First-principles data

C14H13ClHgN4O3 (space group #9) | r2SCAN+rVV10 | calculated minimum vertical band gap in the presence of SOC 1.39 eV